DFT results

* Al-substituting Ni at the [001] symmetric tilt Σ5 (310) grain boundary in CsCl-type IrAl, Al substitutional site, 2.0 Å off the boundary plane, 1 solute/0.85 nm²: r²SCAN (remark: not checked against measurements) segregation energy from a substitutional site in bulk IrAl (negative if bound) 0.42 eV